Calculated properties

- cubic SrTiO₃ (100) on a cubic MgAl₂O₄ (100) substrate, coincidence cell 2: r2SCAN+rVV10 with HSE06 band edges valence offset (film less substrate) 0.744 eV, conduction offset (film less substrate) -3.19 eV
- trigonal La₂O₃ (0001) on a tetragonal CuInS₂ (101) substrate: r2SCAN+rVV10 with HSE06 band edges valence offset (film less substrate) -1.67 eV, conduction offset (film less substrate) 2.42 eV
- rhombohedral KLaO₂ (0001) on a cubic K₂O (111) substrate: r2SCAN+rVV10 with HSE06 band edges valence offset (film less substrate) -1.13 eV, conduction offset (film less substrate) 0.788 eV
- P21/c Ca3WO6(10-1) on Fddd Ag2SO4(011): r2SCAN+rVV10 with HSE06 band edges valence offset (film less substrate) 0.330 eV, conduction offset (film less substrate) 1.79 eV
- I4/mmm Rb2HgO2(001) on P63/mmc MoSe2(0001): r2SCAN+rVV10 with HSE06 band edges valence offset (film less substrate) 0.382 eV, conduction offset (film less substrate) 2.37 eV
- hexagonal ZnS (10-10) on a monoclinic GdTaO₄ (11-1) substrate: r2SCAN+rVV10 with HSE06 band edges (remark: 4f levels left out) valence offset (film less substrate) 2.01 eV, conduction offset (film less substrate) -0.150 eV
- trigonal Hf₂N₂S (0001) on a tetragonal GdVO₄ (100) substrate: r2SCAN+rVV10 with HSE06 band edges (remark: 4f levels left out) valence offset (film less substrate) 2.94 eV, conduction offset (film less substrate) 0.233 eV
- Pm-3m CsBr(110) on F-43m InAs(110), fit 2: r2SCAN+rVV10 with HSE06 band edges valence offset (film less substrate) -2.29 eV, conduction offset (film less substrate) 2.99 eV
- P-3m1 HfSe2(0001) on R-3m RbHoSe2(0001): r2SCAN+rVV10 with HSE06 band edges (remark: 4f levels left out) valence offset (film less substrate) -0.478 eV, conduction offset (film less substrate) -2.04 eV
- hexagonal AlN (10-10) on a tetragonal InPS₄ (100) substrate: r2SCAN+rVV10 with HSE06 band edges valence offset (film less substrate) -0.689 eV, conduction offset (film less substrate) 1.49 eV
- cubic ScN (100) on a hexagonal SrTa₄O₁₁ (10-12) substrate: r2SCAN+rVV10 with HSE06 band edges valence offset (film less substrate) 2.58 eV, conduction offset (film less substrate) -1.41 eV
- tetragonal ZnF₂ (100) on a cubic Ge (110) substrate: r2SCAN+rVV10 with HSE06 band edges valence offset (film less substrate) -4.97 eV, conduction offset (film less substrate) 0.514 eV
- Fm-3m PbS(100) on Pnma Sr2Si(001): r2SCAN+rVV10 with HSE06 band edges valence offset (film less substrate) -0.626 eV, conduction offset (film less substrate) -0.974 eV
- C2/m MnPS3(001) on R-3m Al4C3(0001): r2SCAN+rVV10 with HSE06 band edges valence offset (film less substrate) -1.91 eV, conduction offset (film less substrate) -1.07 eV
- trigonal Tm₂O₂S (01-11) on an orthorhombic Y₃GaO₆ (110) substrate: r2SCAN+rVV10 with HSE06 band edges (remark: 4f levels left out) valence offset (film less substrate) 1.59 eV, conduction offset (film less substrate) 0.286 eV
- orthorhombic NaAlF₄ (010) on a cubic AlP (100) substrate: r2SCAN+rVV10 with HSE06 band edges valence offset (film less substrate) -6.46 eV, conduction offset (film less substrate) 0.570 eV
- F-43m ScPdSb(110) on F-43m BN(110): r2SCAN+rVV10 with HSE06 band edges valence offset (film less substrate) 3.28 eV, conduction offset (film less substrate) -2.11 eV
- P-4m2 InGaP2(001) [zincblende (100)] on P21/c La2Si2O7(001), fit 2: r2SCAN+rVV10 with HSE06 band edges valence offset (film less substrate) 3.36 eV, conduction offset (film less substrate) -1.81 eV
- tetragonal PbTiO₃ (210) on a cubic Si (100) substrate, coincidence cell 2: r2SCAN+rVV10 with HSE06 band edges valence offset (film less substrate) -1.72 eV, conduction offset (film less substrate) 0.0251 eV
- cubic KI (100) on a rhombohedral RbSmS₂ (0001) substrate: r2SCAN+rVV10 with HSE06 band edges (remark: 4f levels left out) valence offset (film less substrate) -2.14 eV, conduction offset (film less substrate) -0.517 eV
- F-43m BeSe(110) on F-43m VFeSb(110): r2SCAN+rVV10 with HSE06 band edges valence offset (film less substrate) -0.943 eV, conduction offset (film less substrate) 0.947 eV
- Fm-3m Ar(111) on R-3m GaGeTe(0001): r2SCAN+rVV10 with HSE06 band edges valence offset (film less substrate) -6.35 eV, conduction offset (film less substrate) 3.26 eV
- trigonal AgScSe₂ (10-12) on a rhombohedral RbTbS₂ (10-14) substrate, coincidence cell 2: r2SCAN+rVV10 with HSE06 band edges (remark: 4f levels left out) valence offset (film less substrate) 0.960 eV, conduction offset (film less substrate) -0.815 eV
- monoclinic Cu₂SiSe₃ (010) on an orthorhombic CaBr₂ (010) substrate: r2SCAN+rVV10 with HSE06 band edges valence offset (film less substrate) 2.36 eV, conduction offset (film less substrate) -2.11 eV